NbSeS [P-3m1, #164] by HSE → calculated band gap 0.00 eV
intermetallic Zr2Mn [C2/m, #12] by r²SCAN → calculated band gap 0.00 eV
sodium strontium osmium oxide Na2SrOsO5 [Immm, #71] by r²SCAN → calculated band gap 0.14 eV
cadmium beryllium oxide Cd3BeO4 [Pmn2_1, #31] by HSE → calculated band gap 1.84 eV
barium cobalt rhodium germanide BaCoRhGe2 [I-4m2, #119] by HSE → calculated band gap 0.00 eV
Zn4AsNCl2 [I-4, #82] by HSE → calculated band gap 2.34 eV
barium lead mercury fluoride BaPb2HgF8 [Pmmm, #47] by r²SCAN → calculated band gap 3.04 eV
Ag(C2H6N2S)(CN) [P-1, #2] by HSE → calculated band gap 4.25 eV